Calculated properties

Calculations on AlPN$_{2}$ (space group Amm2) with PBE+D4 (remark: doubtful) yield a density of states within about 0.4 eV of the Fermi energy of 0.203 states/eV per atom.
With optB88-vdW, we obtain for Ti$_{2}$Ta$_{2}$NbVC$_{6}$ (space group Amm2) (uniaxial [001] strain of -1.5%) a density of states within about 0.4 eV of the Fermi energy of 0.399 states/eV per atom.
Calculations on Ta$_{3}$Mo$_{3}$Ga$_{2}$C$_{4}$ (space group P3m1) with DFT (PBE) yield a density of states within about 0.4 eV of the Fermi energy of 0.431 states/eV per atom.
With DFT (PBEsol), we obtain for TcO$_{2}$ (space group P2$_{1}$/c) a density of states within about 0.4 eV of the Fermi energy of 0.515 states/eV per atom.
With PW91, we obtain for L12 Fe$_{3}$Ga (space group Pm$\bar{3}$m) (NSP calculation) a density of states within about 0.4 eV of the Fermi energy of 2.297 states/eV per atom.
With DFT-LDA, we obtain for Ni2Ge (space group Pnma) (remark: doubtful: the average over energy may be far from the value at the Fermi level itself, and can even change the other way) a density of states within about 0.4 eV of the Fermi energy of 0.494 states/eV per atom.
Calculations on WSe$_{3}$ (space group P6/mmm) with r2SCAN meta-GGA yield a density of states within about 0.4 eV of the Fermi energy of 0.679 states/eV per atom.
With optB88-vdW, we obtain for Al4TiC4 (space group P-3m1) a density of states within about 0.4 eV of the Fermi energy of 0.145 states/eV per atom.
With DFT (PBE), we obtain for ScTaGa$_{2}$ (space group Pmn2$_{1}$) (keeping the ScTaSn$_{2}$ lattice) a density of states within about 0.4 eV of the Fermi energy of 0.819 states/eV per atom.
With DFT (PBE), we obtain for Ge3As4 (space group P63/m) a density of states within about 0.4 eV of the Fermi energy of 0.288 states/eV per atom.
With r2SCAN meta-GGA, we obtain for TaRuC2 (space group P-6) a density of states within about 0.4 eV of the Fermi energy of 0.430 states/eV per atom.
With DFT (PBEsol), we obtain for NbRu4MoC6 (space group P-6m2) a density of states within about 0.4 eV of the Fermi energy of 0.520 states/eV per atom.